Computed values

At the r2SCAN+rVV10 level, (001)-oriented polar orthorhombic Hf₀.₅Zr₀.₅O₂ (space group Pca2_1) between short-circuited (0001)-oriented titanium electrodes (8 cation planes thick, ordered alloy, hcp Ti strained to fit the film, abrupt single-domain model, polarization counted from cubic fluorite, polarized from bottom to top, with one O moved from the film's outermost layer into the electrode at the top interface, one per 79 Å², neutral cell) (remark: not checked against measurements; the film became distorted at an interface) shows a distance from the emptied site to the nearest Zr (after relaxation) of 2.09 Å, a distance from the emptied site to the nearest O (after relaxation) of 2.29 Å, a distance from the emptied site to the nearest Hf (after relaxation) of 1.92 Å and a distance from the moved O to the nearest Ti (after relaxation) of 2.04 Å.

At the r2SCAN+rVV10 level, a shorted capacitor of polar (Pca21) Hf0.5Zr0.5O2 (111) between Rh(111) electrodes (6 cation planes thick, ordered alloy, fcc Rh strained to fit the film, abrupt single-domain model, polarization counted from cubic fluorite, polarized from bottom to top, with one O vacancy just under cation plane 3 from the bottom (by its place in the cubic fluorite), on a site that is threefold in the bulk, one per 45 Å², neutral cell) (remark: not checked against measurements; the defect may be spread over several sites) shows a distance from the emptied site to the nearest Zr (after relaxation) of 2.15 Å, a distance from the emptied site to the nearest O (after relaxation) of 1.26 Å and a distance from the emptied site to the nearest Hf (after relaxation) of 2.13 Å.